Calculated properties

Calculations on Zn2MoO4(SeO3) [P21] with DFT-r2SCAN yield a binding energy per atom relative to free atoms of 4.42 eV/atom.